Simulation summary

| crystal | case | method | remark | transition-state energy relative to the gas-phase reactant [eV] |
|---|---|---|---|---|
| reaction Ru(cymene)(chd)* → Ru(cymene)* + chd* on Ru(0001) precovered with 5.7 CO per nm² | 1.59 nm² cell, chd: 1,3-cyclohexadiene, cymene: p-cymene | optB88-vdW//rev-vdW-DF2 | the same calculation in rev-vdW-DF2 missed its lab check on clean surfaces' barriers; the barrier may be too high, as the path starts above the reactants' lowest state; the path may rise further; any barrier to entering the layer is left out; only an estimate, as no saddle converged | -0.39 |